Calculations on LiYMo3O8 (P3m1) with r2SCAN+U yield a formation energy of -2.38 eV per atom.
Calculations on SnGeTe2 (P21/m) with r2SCAN yield a high-frequency dielectric constant of 19.30.